Calculated properties

DFT (r2SCAN) gives Ga-doped tetragonal (P42/nmc) ZrO2 with Ga on 6.25% of cation sites and compensating vacancies on 1.56% of O sites (cell and ions relaxed to zero stress, single Zr30Ga2O63 SQS cell) (remark: not checked against measurements) a calculated band gap (counting any defect levels) of 4.4 eV.
scalar-relativistic ωB97M-V predicts that an isolated pair of neutral Cr and I atoms (lowest electronic state found, relative to the separate atoms) (remark: not checked against measurements) has an interaction energy (1.3 Å apart) of 50.14 eV, an interaction energy (1.4 Å apart) of 33.31 eV, an interaction energy (1.5 Å apart) of 21.83 eV, an interaction energy (1.6 Å apart) of 13.85 eV, an interaction energy (1.8 Å apart) of 4.405 eV and an interaction energy (2 Å apart) of -0.089 eV.
HSE06-D3(BJ)//r²SCAN+rVV10 predicts that the reaction HfCp2Cl2 → Hf(C5H5)2Cl* + Cl* (HfCp2Cl2 = dichlorobis(cyclopentadienyl)hafnium) on amorphous WO3 with 4.1 OH per nm² (a model of tungsten's native oxide) (1.46 nm² cell) (remark: not checked against measurements; one patch of a glass that a learned potential made) has a reaction energy (from the separated reactants to the adsorbed products) of -1.04 eV.
HSE06 on r²SCAN+rVV10 geometries predicts that aluminum- and cerium-doped Pca2_1 ZrO2 with the two dopants on 6.25% and 3.12% of the cation sites respectively and 1.56% of the O sites vacant for charge compensation (zero stress, single Zr29Al2CeO63 SQS, homogeneous polarization switching via Pbcm, O ions crossing the cation planes) has a calculated band gap (at the transition state) of 3.6 eV.
HSE06-D3(BJ)//r²SCAN+rVV10 predicts that the reaction Si2H6(g) → Si2H5* + H* (dissociative adsorption) at the two atoms of one dimer (bare Si and bare Si) on adsorbate-free Si(001)-(2×1) with one P atom immediately below the reaction site (surface supercell of 2.36 nm²) (remark: not checked against measurements; its electronic state is in doubt) has an adsorption energy before reaction (negative if bound) of -0.83 eV and a reaction energy (from the separated reactants to the product) of -2.65 eV.
r²SCAN+rVV10 predicts that a Pca2_1 Hf0.5Zr0.5O2(111) ferroelectric capacitor with Ni(111) electrodes under short-circuit boundary conditions (idealized single-domain stack with sharp interfaces, ordered alloy film of 6 cation planes, its in-plane lattice imposed on cubic close-packed Ni, polarization taken as the change from cubic fluorite) (remark: not checked against measurements) has an out-of-plane electric field in the film (negative if it opposes the polarization) of 0.7 MV/cm.
PBE0-D3(BJ)//ωB97X-D3(BJ) gives the gas-phase dissociative ionization e⁻ + Si(O)Me2 → SiMe2 + O⁺ + 2 e⁻ (remark: not checked against measurements) a thermochemical threshold energy at 0 K of 20.31 eV.
hybrid DFT (HSE06) predicts that P42/nmc ZrO2 containing 3.12 cation% Ga, 3.12 cation% Sc and compensating vacancies on 1.56% of O sites (cell and ions relaxed to zero stress, single Zr30GaScO63 SQS cell) (remark: not checked against measurements) has a shortest edge of the pseudocubic cell of 5.070 Å, a middle edge of the pseudocubic cell of 5.070 Å and a longest edge of the pseudocubic cell of 5.178 Å.
harmonic transition-state theory on RPBE//rev-vdW-DF2 predicts that the reaction CN* → C* + N* on Si/Ti-terminated C54-TiSi2(131) (axes a < b < c) (remark: the surface itself rearranges) has a log10 of the backward rate constant in s⁻¹ (300 °C, per site at unit coverages) of -3.0.
RPBE ΔSCF on r²SCAN+rVV10 geometries gives an F atom (bonded to 2 Al of the surface) of reacted ClF3 (split into Cl (on Al and Ni) and 3 × F (on Al)) on clean (110) surface of NiAl (adsorption density 1.08 nm⁻²) (remark: its lab check passed, but had no case like this; other products may be lower) a core-level F 1s binding energy (from the Fermi level, calibrated to one measured line) of 685.24 eV.
ωB97X-D3(BJ) gives the transition state of the gas-phase silylation MoH2Cp2 + SiH4 → MoH(SiH3)Cp2 + H2 (reaction path with spin multiplicity 1) a Mo-H distance (breaking bond) of 1.80 Å, a Mo-H Mayer bond order (breaking bond) of 0.43, a H-Si distance (breaking bond) of 1.73 Å, a H-Si Mayer bond order (breaking bond) of 0.55, a Mo-Si distance (forming bond) of 2.66 Å and a Mo-Si Mayer bond order (forming bond) of 0.62.
harmonic transition-state theory on RPBE//rev-vdW-DF2 gives the bond-breaking step H2O* → OH* + H* on oxygen-precovered rhodium (111), 7.9 O nm⁻² (A = 1.01 nm²) (remark: the barrier may be too high, as the path starts above the reactants' lowest state; the layer rearranges into a higher form than its reference, and a lower one may exist; the search may have missed a lower arrangement of the layer) a log10 of the reaction probability per collision from the gas (300 °C, if the layer doesn't block it) of -20.7.
scalar-relativistic r²SCAN predicts that the Co + Tl system (two neutral atoms in free space) (energetically lowest electronic state obtained) has a highest occupied orbital energy (2.4 Å apart) of -4.26 eV.
rev-vdW-DF2 predicts that a single Ir adatom on bare NiSi(010), in the setting Pnma, whose b is the shortest axis (remark: the same calculation in r2SCAN+rVV10 missed its lab check on metal adatoms; the adatom is metastable, as it's lower once it enters or rearranges the surface; the thin slab distorts; the surface is metastable, as it has a lower form) has an adsorption energy from the free atom (negative if bound) of -8.197 eV.
transition-state theory on rev-vdW-DF2//r²SCAN+rVV10 predicts that the reaction O-H* + Hf(OtBu)4 → O-Hf(OtBu)3* + tBuOH (Hf(OtBu)4 = tetrakis(tert-butoxo)hafnium) at a full inhibitor layer of acetylacetone (enol) (bound by Hacac + OH* → C5H7O2* + H2O; 3.3 per nm²) on amorphous HfO2 surface with an OH density of 6.7 nm⁻² (A = 1.19 nm², P = 10 Pa) (remark: not checked against measurements; crowded by its periodic images; from a constrained structure, not a true saddle; one patch of a glass that a learned potential made; the final products' energy is unknown; with estimated vibrations) has a log10 of the net rate per site in s⁻¹, ignoring competing reactions (150 °C) of -50.7, a log10 of the net rate per site in s⁻¹, ignoring competing reactions (250 °C) of -42.6 and a log10 of the net rate per site in s⁻¹, ignoring competing reactions (350 °C) of -37.1.
LDA on r²SCAN+rVV10 geometries predicts that an orthorhombic (Pca2_1) Hf0.5Zr0.5O2(001) ferroelectric capacitor with Mo(110) electrodes at zero bias (8 cation planes thick, ordered alloy, bcc Mo strained to fit the film, abrupt single-domain model, polarization counted from cubic fluorite, with Ti in place of all the outermost cations at its top interface, polarized away from the top interface) (remark: not checked against measurements) has an out-of-plane electric field in the film (negative if it opposes the polarization) of 0.9 MV/cm.
transition-state theory on r²SCAN+rVV10 gives methoxo(methyl)bis(methylcyclopentadienyl)hafnium adsorbed on a full inhibitor layer of pyridine (bound by pyridine → C5H4N* + ½ H2; 4.7 per nm²), less one molecule per cell, on clean copper (111) surface (A = 1.48 nm², P = 10 Pa) (remark: not checked against measurements; with estimated vibrations) a log10 of the equilibrium fractional coverage by the intact molecule, ignoring reactions (250 °C) of -6.1.
r²SCAN+rVV10 gives Ce-doped polar orthorhombic Hf0.5Zr0.5O2 (Pca2₁) with Ce on 6.25% of cation sites (biaxially strained (-2%) (001) film, one Hf15Zr15Ce2O64 special quasi-random supercell, monodomain state, direction 1 the long axis and direction 3 the polar axis, with P measured from fluorite) (remark: not checked against measurements) a piezoelectric constant e33 of -0.99 C/m², a piezoelectric constant e31 of -0.85 C/m², a piezoelectric constant e32 of -1.71 C/m², a piezoelectric constant e15 of -0.01 C/m² and a piezoelectric constant e24 of 0.82 C/m².
DFT (r2SCAN) gives an O atom (bonded to 2 In, 1 Ga and 1 Zn; 3.60 Å from the defect) at an O vacancy (charge 0; the missing O was bonded to 2 In, 1 Ga and 1 Zn; nearest metals Ga at 1.5 Å, Zn at 1.8 Å, In at 2.0 Å, In at 2.5 Å and Zn at 3.3 Å) in amorphous InGaZnO4 quenched at 3 K/ps (remark: not checked against measurements; a learned potential made the glass; with the core hole its sign may differ) an initial-state O 1s binding-energy shift (relative to its element's mean in the defect-free film) of 0.24 eV and an initial-state O 1s binding-energy shift (relative to the same atom without the defect) of 0.04 eV.
r²SCAN+rVV10 predicts that a wurtzite AlN(0001) thin-film capacitor with its top and bottom Pt(111) electrodes shorted together (8 cation planes thick, fcc Pt strained to fit the film, abrupt single-domain model, at the interface that the polarization points toward) (remark: not checked against measurements; an electrode reconstructed) has a distance from the film's outermost cations to the electrode's first plane of 2.37 Å, a buckling of the electrode's first plane of 0.09 Å, a Bader charge of the nearer half of the electrode of -6.86 e/nm², a mean Bader charge of the film's outermost N of -2.36 e and a greatest height of the film's N beyond its outermost cations of -0.60 Å.
HSE06 on r²SCAN+rVV10 geometries gives a slab model of the monoclinic Hf0.5Zr0.5O2 (010) surface (P21/c, free-standing, 6 cation layers) (Hf and Zr on alternating planes, each surface covered with 2 HCl per 27 Å² cell) (remark: not checked against measurements; sensitive to the arrangement of H; the k-mesh can miss a band edge) an electron affinity (from the bulk band edge, mean of both faces) of 3.87 eV.
HSE06 band edges on the r²SCAN+rVV10 line-up gives a wurtzite GaN(0001) thin-film capacitor with its top and bottom Rh(111) electrodes shorted together (8 cation planes in the film, lattice mismatch taken up by straining the fcc rhodium, sharp-interface monodomain model) (remark: this method missed its lab check; in GaN, electron barriers came out too high and hole barriers too low) an electron barrier (interface that the polarization points away from) of 1.64 eV, an electron barrier (interface that the polarization points toward) of 1.81 eV, a hole barrier (interface that the polarization points away from) of 1.61 eV and a hole barrier (interface that the polarization points toward) of 1.44 eV.
r²SCAN+rVV10 predicts that a (100) slab in vacuum with 8 cation layers cleaved from bulk rock-salt MgO (space group Fm-3m) (2×2 surface unit cell, area 35 Å², H2O adsorbed on both sides, 5 on each) (remark: not checked against measurements) has a mean bond length of O bound to 5 cations (at the surface) of 2.06 Å, a mean Bader charge of O bound to 5 cations (at the surface) of -1.65 e, a mean Bader charge of OH bound to no cations (at the surface) of -0.72 e, a mean bond length of OH bound to 5 cations (at the surface) of 2.20 Å, a mean Bader charge of OH bound to 5 cations (at the surface) of -0.88 e and a mean bond length of H2O bound to 1 cation (at the surface) of 2.17 Å.
RPBE ΔSCF on r²SCAN+rVV10 geometries gives a surface Al atom (bonded to 6 Ru and 3 Al, and to O of the adsorbate; level with the adsorbate-free surface's top heavy atom; one of 2 alike) beside reacted SiMe3(OMe) (split into C3H9OSi (on Al and Ru) and CH3 (on Al and Ru)) on clean (110) surface of RuAl (adsorption density 1.00 nm⁻²) (remark: its lab check passed, but had no case like this; its calibration, in a metal, may not carry over; other products may be lower) a core-level Al 2p3/2 binding energy (from the Fermi level, calibrated to one measured line) of 72.31 eV.